the reaction Ir(acac)3* → Ir(acac)2* + acac* on Ir(111) precovered with 3.7 CH$_{3}$ per nm² (1.61 nm² cell, acac: acetylacetonate) was studied in rev-vdW-DF2 (remark: this method missed its lab check on clean surfaces' barriers; the clean surface was searched harder than the layer; DFT didn't follow the whole path; the clean surface's value is doubtful), where its energy of the transition state less that on the clean surface, both relative to the gas equals 0.76 eV.